Simulation summary

Task: estimate the PBEsol at r²SCAN's lattice result for the N(C)–O(C) complex in 4H-silicon carbide (P6₃mc, No. 186) (4H host, C1-symmetric defect of net charge -1).
Answer: average O–Si bond length over 2 bonds to the defect O 1.671 Å and average N–Si bond length over 3 bonds to the defect N 1.773 Å

Task: estimate the DD-PBE0 on HSE06 geometries result for the Be(C)–V(C) complex in cubic diamond (carbon) (charge -2, spin 1, about C3v symmetry, nucleus: C with 4 C at 1.54 to 1.56 Å, 2.47 Å from the atom with the most spin, mean of 3 alike).
Answer: A_iso(¹³C) 11.7 MHz, anisotropic ¹³C HFC A_aniso (A∥ = A_iso + 2A_aniso) 1.67 MHz and Voronoi spin population of the atom 0.025 electrons

Task: estimate the DFT-HSE06 result for a •Si≡C_3 centre near the polar-face 4H-SiC/SiO₂ interface (0.8 Å into the 4H-SiC from interface 1, the Si face, (0001), of 4H-SiC against SiO2, total charge 0, reaction: Si-H + H′2 → Si-H′ + HH′) (remark: one path at one site in one model; an end point may not be fully relaxed; the reactants have a lower arrangement; this method missed its lab check).
Answer: ΔEIS relative to a lone neutral passivated DB and H₂ gas 0.19 eV

Q: What does HISS give for Zn_Hf near the a-HfO₂/a-In₃GaZn₂O₈ interface (1.7 Å deep in the a-HfO₂ layer measured from interface 2, bonded to 6 O) (remark: one site in one model; shallow levels aren't counted)?
A: The stable charge state at the VBM of amorphous In₃GaZn₂O₈ is 2 e and the charge state of lowest formation energy at the conduction band minimum of amorphous In₃GaZn₂O₈ is -2 e.

Task: estimate the RPBE//rev-vdW-DF2 result for the carbon-depositing step CHC* → CH* + C* on mixed aluminum/cobalt-terminated CoAl(110) (remark: not checked against measurements).
Answer: reaction energy E_rxn, non-interacting separate adsorbates 0.04 eV

Q: What does r²SCAN-D4/SMD//B3LYP-D4 give for the Ge-Sn oxidation reaction of Ge(OH)₃-SnH₃ (a molecular model of GeSn) with aqueous peroxyacetic acid (3 extra explicit H2O, [etchant] = 1 M, multistep oxidation pathway) (remark: this method missed its lab check)?
A: The ΔGIM relative to the sum of the isolated reactants (adduct intermediate, T = 25 °C) is 31.6 kJ mol⁻¹ and the Gibbs energy of the second transition state relative to the separated reactants, Sn-O forms, Ge-Sn breaks, O-O breaks and 2 H transfers, 25 °C is 49.9 kJ mol⁻¹.

Q: What does HSE06 on r²SCAN geometries give for a Zn atom (bonded to 4 O; 2.83 Å from the defect) at an O vacancy holding one H (charge +1; as H on metal; the missing O was bonded to 2 In and 2 Zn; nearest metals Zn at 1.7 Å, In at 2.0 Å, In at 2.6 Å, Zn at 2.8 Å and Zn at 3.0 Å) in In-Ga-Zn oxide (amorphous, 5:1:6 metal atomic ratio) (remark: such values missed their lab check; a learned potential made the glass)?
A: The zinc-67 quadrupolar coupling C_Q is 44.0 MHz.

Task: estimate the r²SCAN+rVV10 result for a free-standing Hf₀.₅Zr₀.₅O₂ slab (parent phase: tetragonal P42/nmc, orientation: (100), cation layers: 8) (3 NH₃ adsorbed on each side of the slab per 37 Å² cell, Hf and Zr on alternating planes, indexed to a 3.6 × 3.6 × 5.2 Å bulk cell) (remark: not checked against measurements; the bare film is only metastable).
Answer: adsorption energy per NH₃ relative to the bare film (negative if favorable) -1.197 eV